Calculated properties

Task: estimate the rev-vdW-DF2 result for solid Ca(C9H10BN6)2 (C9H10BN6 has SMILES c1cnn([BH-](n2cccn2)n2cccn2)c1) (molecular crystal, space group P21/c, 4 formula units per primitive cell, hypothetical packing copied from the Sr analogue) (remark: this method missed its lab check on differences between like compounds; probably too high, as the crystal has no thermal expansion or disorder).
Answer: entropy change on sublimation at 298 K and 1 bar 278 J/(mol K)

Task: estimate the rev-vdW-DF2 result for FeRu₂(CO)₁₂(s) (molecular crystal, space group Aea2, 4 formula units per primitive cell) (remark: this method missed its lab check on differences between like compounds; probably too high, as the crystal has no thermal expansion or disorder; a very soft mode may overstate the entropy and pressure).
Answer: entropy change on sublimation at 298 K and 1 bar 267 J/(mol K)

Q: What does rev-vdW-DF2 give for the sublimation Ga2(C3H7S)6(s) → Ga2(C3H7S)6(g) (C3H7S has SMILES CC(C)[S-]) (molecular crystal, space group P-1, 1 formula unit per primitive cell, hypothetical packing copied from the Al analogue, an ordered model of a disordered crystal) (remark: this method missed its lab check on differences between like compounds; probably too high, as the crystal has no thermal expansion or disorder)?
A: The entropy change on sublimation at 298 K and 1 bar is 287 J/(mol K).

Q: What does rev-vdW-DF2 give for the sublimation Fe2(StBu)2(NO)4(s) → Fe2(StBu)2(NO)4(g) (crystalline molecular solid, C2/m symmetry, primitive-cell Z = 1) (remark: this method missed its lab check on differences between like compounds; probably too high, as the crystal has no thermal expansion or disorder)?
A: The entropy change on sublimation at 298 K and 1 bar is 249 J/(mol K).

Task: estimate the rev-vdW-DF2 result for solid Pt(C10H5F7NO)2 (C10H5F7NO has SMILES [O-]C(=Cc1ccccn1)C(F)(F)C(F)(F)C(F)(F)F) (molecular crystal, space group P21/c, 2 formula units per primitive cell, hypothetical packing copied from the Pd analogue) (remark: this method missed its lab check on differences between like compounds; probably too high, as the crystal has no thermal expansion or disorder; a very soft mode may overstate the entropy and pressure).
Answer: entropy change on sublimation at 298 K and 1 bar 260 J/(mol K)